Simulation summary

1. AuLaSi [P63/mmc, no. 194], Cu_Au, doped with 25% copper: r2SCAN meta-GGA lattice parameter a 4.329 angstrom, c-axis length 8.503 angstrom, mean dopant-site bond length (CN = 3) 2.499 angstrom, change in average atomic volume -1.788 %
2. Pt3MnSb8 [R-3, no. 148]: DFT (PBEsol) (remark: not the ground state) lattice parameter a 9.143 angstrom, c-axis length 11.13 angstrom, calculated density 9.983 g/cm^3, average distance from each atom to its closest neighbor 2.656 angstrom, shortest interatomic distance d_min 2.641 angstrom
3. Zn4HgSTe4 [Imm2, no. 44]: HSE06 hybrid DFT lattice parameter a 4.320 angstrom, b-axis length 21.45 angstrom, c-axis length 6.091 angstrom, calculated density 5.912 g/cm^3, average distance from each atom to its closest neighbor 2.557 angstrom, shortest interatomic distance d_min 2.347 angstrom
4. TaZrHfSe6 [P3m1, no. 156], Te_Se (site 2 of 6), substituted fraction x = 1/24: r2SCAN+D3(BJ) lattice parameter a 3.684 angstrom, c-axis length 18.71 angstrom, mean dopant-site bond length (CN = 3) 2.850 angstrom, change in average atomic volume 1.084 %